Calculated properties

compound, symmetry, system, theory, remark, result
Sr2AgAuBi2, P-4m2, -, DFT (LDA), -, density of states N(E) averaged over approximately EF ± 0.2 eV 0.108 states/eV per atom
ZrNbN, P4/nmm, -, hybrid DFT (HSE06), -, density of states N(E) averaged over approximately EF ± 0.2 eV 0.323 states/eV per atom; Hill-averaged shear modulus GH 116.2 GPa; Young's modulus (Voigt–Reuss–Hill average) 296.6 GPa; elastic stiffness constant C11 347.4 GPa; elastic stiffness constant C12 135.5 GPa; elastic stiffness constant C13 150.8 GPa
Ga2Ru3B2, No. 65, fixed Ru3Al2B2 cell, r2SCAN+SOC, -, density of states N(E) averaged over approximately EF ± 0.2 eV 0.417 states/eV per atom
Pb3InAg4Ba2, No. 115, -, vdW-DF-cx, -, density of states N(E) averaged over approximately EF ± 0.2 eV 0.519 states/eV per atom
RhFe3, No. 225, -, WC, -, density of states N(E) averaged over approximately EF ± 0.2 eV 0.693 states/eV per atom; average vF 2.643 10⁵ m/s; spin polarization near EF 3.99 %; maximum site-projected spin moment 2.804 μ_B
anti-CdI2-type dititanium oxide, No. 164, -, hybrid DFT (HSE06), -, density of states N(E) averaged over approximately EF ± 0.2 eV 0.227 states/eV per atom; average vF 6.007 10⁵ m/s
AlCo5, No. 189, (0001) in-plane biaxial strain of -2%, DFT (LDA), -, density of states N(E) averaged over approximately EF ± 0.2 eV 1.350 states/eV per atom; spin polarization near EF -57.41 %; maximum site-projected spin moment 1.296 μ_B; strain energy 14.42 meV per atom; mean in-plane stress (negative in compression) -11.03 GPa
Ru5Co2Fe, No. 65, fixed FeCo2Ni5 cell, DFT (r2SCAN), -, density of states N(E) averaged over approximately EF ± 0.2 eV 0.843 states/eV per atom
Hf5ZrZn2O2, Amm2, at 16 GPa, OFR2, -, density of states N(E) averaged over approximately EF ± 0.2 eV 0.601 states/eV per atom
Zr2Hf2CN3, No. 156, -, WC, -, density of states N(E) averaged over approximately EF ± 0.2 eV 0.263 states/eV per atom
Ca4N4ClF, No. 5, -, DFT (r2SCAN), -, density of states N(E) averaged over approximately EF ± 0.2 eV 0.305 states/eV per atom
In2CoYb, No. 63, -, HSEsol, doubtful, density of states N(E) averaged over approximately EF ± 0.2 eV 0.554 states/eV per atom
Li2Au, No. 71, -, LDA (VWN), -, density of states N(E) averaged over approximately EF ± 0.2 eV 0.280 states/eV per atom; average vF 7.877 10⁵ m/s
Ni3Ta2, No. 129, (001) in-plane biaxial strain of -0.5%, OFR2, -, density of states N(E) averaged over approximately EF ± 0.2 eV 0.474 states/eV per atom
NiNbSi, No. 129, -, vdW-DF-cx, -, density of states N(E) averaged over approximately EF ± 0.2 eV 0.807 states/eV per atom
Mn2WB4, No. 71, "+4.5% biaxial strain in (010), no Poisson relaxation", DFT (PBEsol), -, density of states N(E) averaged over approximately EF ± 0.2 eV 0.363 states/eV per atom; spin polarization near EF -31.73 %; maximum site-projected spin moment 1.858 μ_B; strain energy 73.00 meV per atom; mean in-plane stress (negative in compression) 28.30 GPa
Ga2ScY5O2, No. 38, shear strain of +4.5% between the [010] and [100] directions, DFT (r2SCAN), -, density of states N(E) averaged over approximately EF ± 0.2 eV 0.681 states/eV per atom; strain energy 7.148 meV per atom; τ_shear 2.500 GPa
TiCoScSi2, No. 12, (100) in-plane biaxial strain of +1%, SCAN+rVV10, -, density of states N(E) averaged over approximately EF ± 0.2 eV 0.542 states/eV per atom
Cd3FeLu4, No. 123, -, DFT (r2SCAN), -, density of states N(E) averaged over approximately EF ± 0.2 eV 0.506 states/eV per atom; Hill-averaged shear modulus GH 36.00 GPa; Young's modulus (Voigt–Reuss–Hill average) 92.87 GPa; elastic stiffness constant C11 122.4 GPa; elastic stiffness constant C12 37.24 GPa; elastic stiffness constant C13 63.86 GPa
Cu5Ni2Rh, No. 12, -, WC, -, density of states N(E) averaged over approximately EF ± 0.2 eV 1.117 states/eV per atom
hexagonal close-packed rhodium, -, -, hybrid DFT (HSE06), -, density of states N(E) averaged over approximately EF ± 0.2 eV 1.113 states/eV per atom
ZnSnPbSe3, No. 107, -, DFT (PBEsol), -, density of states N(E) averaged over approximately EF ± 0.2 eV 0.141 states/eV per atom
MgSnB4, P6/mmm, -, hybrid DFT (HSE06), -, density of states N(E) averaged over approximately EF ± 0.2 eV 0.228 states/eV per atom
MoOBr2 (molybdenum oxydibromide), No. 12, (100) in-plane biaxial strain of +1.2%, DFT (LDA), -, density of states N(E) averaged over approximately EF ± 0.2 eV 0.385 states/eV per atom; strain energy 5.498 meV per atom; mean in-plane stress (negative in compression) 3.425 GPa
GaPdRhMn, No. 216, -, OFR2, -, density of states N(E) averaged over approximately EF ± 0.2 eV 0.547 states/eV per atom; average vF 4.392 10⁵ m/s; spin polarization near EF -22.37 %; maximum site-projected spin moment 3.803 μ_B
Ti3HfCN3, P4/mmm, +3% uniaxial strain along [110], DFT (r2SCAN), -, density of states N(E) averaged over approximately EF ± 0.2 eV 0.388 states/eV per atom; strain energy 13.14 meV per atom; uniaxial stress σ (positive in tension) 13.21 GPa
CdTa4C2As, No. 187, -, DFT (PBEsol), -, density of states N(E) averaged over approximately EF ± 0.2 eV 0.344 states/eV per atom
SnCr6P, No. 200, -, vdW-DF-cx, -, density of states N(E) averaged over approximately EF ± 0.2 eV 0.919 states/eV per atom
Cu5NiPt4, No. 123, (001) in-plane biaxial strain of +2%, vdW-DF-cx, doubtful, density of states N(E) averaged over approximately EF ± 0.2 eV 1.094 states/eV per atom; spin polarization near EF -17.83 %; maximum site-projected spin moment 0.239 μ_B
ZnNi4Sc, No. 216, "+1.5% biaxial strain in (001), no Poisson relaxation", hybrid DFT (HSE06), -, density of states N(E) averaged over approximately EF ± 0.2 eV 0.407 states/eV per atom; strain energy 5.924 meV per atom; mean in-plane stress (negative in compression) 4.841 GPa
Ni2Se, No. 63, -1% uniaxial deformation along [001], optB88-vdW, -, density of states N(E) averaged over approximately EF ± 0.2 eV 1.102 states/eV per atom
Pt2Ni, P-3m1, -, r2SCAN+rVV10, -, density of states N(E) averaged over approximately EF ± 0.2 eV 0.735 states/eV per atom; average vF 5.227 10⁵ m/s; spin polarization near EF -44.95 %; maximum site-projected spin moment 1.150 μ_B